First-principles data

| formula | symmetry | system | functional | result |
|---|---|---|---|---|
| MnNi₂ intermetallic | I4₁/amd, #141 | (001) facet, 21.5 Å film | HSE06 | D(E) averaged from about 0.2 eV below to about 0.2 eV above E_F 0.251 states/eV per atom; spin polarization ratio near the Fermi energy -20.61 %; largest atomic spin magnetic moment 4.130 Bohr magnetons |
| calcium gold antimonide (Ca₂Au₆Sb) | - | film with its surfaces parallel to the (10-10) planes, about 11 Å thick (on the ordered crystal's own axes), with Ag for the outermost Au | r2SCAN | D(E) averaged from about 0.2 eV below to about 0.2 eV above E_F 0.359 states/eV per atom |